At the HSE06 level, C_O + F near the interface of amorphous HfO2 on amorphous InGaZnO4 (depth in a-InGaZnO4 = 0.9 Å, relative to interface 1) (remark: one site in one model; not checked against measurements) shows a binding energy of F relative to a free F atom (positive if bound), charge state -1 before and after binding of 4.51 eV.

At the r²SCAN level, an interfacial N dangling bond backed by three Ga, with F added, in SiO2 on the polar faces of Al0.25Ga0.75N (1.1 Å deep in Al0.25Ga0.75N, interface 2, N-face (000-1) Al0.25Ga0.75N/SiO2) (remark: one site in one model; the site was built around H, so may be tight; a lower structure may be missing; a nearby site is lower; a lower state of another sort isn't counted; not checked against measurements) shows a binding energy of F relative to a free F atom (positive if bound), charge state 0 before and after binding of 1.64 eV and an energy released on binding a free F atom when EF lies at the top of the Al0.25Ga0.75N valence band of 1.64 eV.

According to HISS, an oxygen vacancy with F added, close to the interface between Al2O3 and 4H-SiC(0001) (depth 0.8 Å from interface 1 into amorphous Al2O3, 4H-SiC Si face (0001)) (remark: one site in one model; not checked against measurements) has a binding energy of F relative to a free F atom (positive if bound), charge state +1 before and after binding of 6.86 eV.

According to HISS, an O vacancy with added F near the interface of SiO2 on the polar faces of 4H-SiC (3.1 Å into the amorphous SiO2 from interface 1, the Si face, (0001), of 4H-SiC against SiO2) (remark: one site in one model; not checked against measurements) has a binding energy of F relative to a free F atom (positive if bound), charge state +1 before and after binding of 7.00 eV, a binding energy of F relative to a free F atom (positive if bound), charge state 0 before and after binding of 4.54 eV, a binding energy relative to an isolated F atom (positive if bound) with the Fermi level at the 4H-SiC valence band maximum of 5.53 eV, an energy gain on capture of a neutral F atom from vacuum (Fermi level at the centre of the 4H-SiC gap, positive if exothermic) of 5.69 eV and a binding energy relative to an isolated F atom with the Fermi level at the conduction band minimum of 4H-SiC (positive = bound) of 4.68 eV.

According to HSE06, (V_O + F) near the interface of amorphous SiO2 with overlying monoclinic HfO2(001) (0.5 Å from interface 2, on the monoclinic HfO2 side) (remark: one site in one model; not checked against measurements) has a binding energy of F relative to a free F atom (positive if bound), charge state 0 before and after binding of 5.55 eV.

At the HSE06 level, missing O atom with F added, near the boundary of amorphous La2O3 on amorphous SiO2 (depth in a-SiO2 = 0.3 Å, relative to interface 1) (remark: one site in one model; includes a wider rearrangement of the stack; its depth differs with its charge; not checked against measurements) shows a binding energy with respect to atomic F (positive = exothermic binding) at EF = EC of amorphous La2O3 of 6.43 eV.

At the HISS level, an O vacancy with added F near the interface of Al2O3 on In-terminated InAs(001) (0.4 Å into the amorphous Al2O3 from interface 1, the upper cation-terminated (001) face of InAs against Al2O3) (remark: one site in one model; includes a wider rearrangement of the stack; a lower structure may be missing; not checked against measurements) shows an energy released on binding a free F atom when EF lies at the top of the InAs valence band of 5.39 eV, an Eb vs. free F atom (EF = Ev + Eg/2 in InAs, > 0 if bound) of 5.66 eV and a F binding energy Eb (free-atom reference, positive if bound, EF at the InAs CBM) of 5.94 eV.

According to r²SCAN, C_O + F near the interface of amorphous HfO2 on amorphous In2O3 (depth in a-In2O3 = 6.4 Å, relative to interface 1) (remark: one site in one model; includes a wider rearrangement of the stack; an unsure charge correction; its depth differs with its charge; not checked against measurements) has a binding energy of F relative to a free F atom (positive if bound), charge state +5 before and after binding of 6.67 eV.